Computed values

At the PBEsol level, TiBiScRuO$_6$ (No. 146) shows an enthalpy of mixing ΔH$_{mix}$ from the R3 end members TiBiSc$_2$O$_6$ and TiBiRu$_2$O$_6$ of -8.152 meV atom⁻¹.